First-principles data

gas-phase dissociative electron attachment e⁻ + GeMe(vinyl) → GeMe + C2H3⁻ | B2GP-PLYP-D3(BJ)//ωB97X-D3(BJ) (remark: not checked against measurements) | thermochemical reaction threshold ΔE(0 K): 2.63 eV
gas-phase reaction SiH2(OMe2) → SiH2 + Me2O | a collision-limit estimate on CCSD(T)//PBE0-D3(BJ) (remark: not checked against measurements) | log10(k∞,max/s⁻¹) at 200 °C: 8.1 | log10(k∞,max/s⁻¹) at 300 °C: 9.6 | log10(k∞,max/s⁻¹) at 400 °C: 10.7
Si-terminated A15 Mo3Si(110) with a flat, clean surface, single primitive cell in the surface plane, no lateral supercell | LAK + Boltzmann transport (remark: the same calculation in r2SCAN missed its lab check on pure metals) | surface diffuseness 1 − p (0 = fully specular): 0.284 | surface-scattering contribution to the resistivity–thickness product per surface, thick-film limit, averaged over current directions: 4.79 μΩ cm nm | resistivity size-effect coefficient per surface, Δρ × t, thick-film limit, transport along [001]: 2.00 μΩ cm nm | resistivity size-effect coefficient per surface, Δρ × t, thick-film limit, transport along [1-10]: 7.59 μΩ cm nm | pre-relaxation diffuseness 1 - p of electron scattering (0 if perfectly specular): 0.355 | (ρ_film − ρ0)·t/2 for a thick film with two identical, totally diffuse surfaces: 16.91 μΩ cm nm
amorphous Ga2O3 (a-Ga2O3), Ga atom (bonded to 4 O; 3.14 Å from the defect) at an O vacancy (charge +2; the missing O was bonded to 4 Ga; nearest metals Ga at 1.9 Å, Ga at 2.1 Å, Ga at 2.4 Å, Ga at 2.6 Å and Ga at 3.1 Å) | HSE06 on r2SCAN geometries (remark: such values missed their lab check; a learned potential made the glass) | quadrupole interaction constant C_Q of the ⁷¹Ga nucleus: 10.9 MHz